Simulation summary

## Sr3Cu2Fe2O5Se2 [I4/mmm, No. 139]
DFT-r2SCAN results
largest phonon frequency in the Brillouin zone: 764 cm⁻¹
ωLO,max at Γ: 764 cm⁻¹
phonon band center: 228 cm⁻¹
Debye temperature θD from the average phonon frequency: 438 K
max. phononic bandgap width: 103 cm⁻¹
E_ZPE: 42.5 meV atom⁻¹

## Cs3Al2F9 (cesium aluminum fluoride) [P63/mmc, No. 194]
DFT-r2SCAN results
largest phonon frequency in the Brillouin zone: 720 cm⁻¹
ωLO,max at Γ: 720 cm⁻¹
phonon band center: 271 cm⁻¹
Debye temperature θD from the average phonon frequency: 520 K
max. phononic bandgap width: 65 cm⁻¹
E_ZPE: 50.4 meV atom⁻¹